{"compound": "GaAl5N6", "space_group": "P31m", "system": "neutral N vacancy (site 2 of 3), 36-atom cell", "method": "DFT-r2SCAN", "cell spin magnetic moment [μB]": 1, "maximum site-projected spin moment [μB]": 0.204}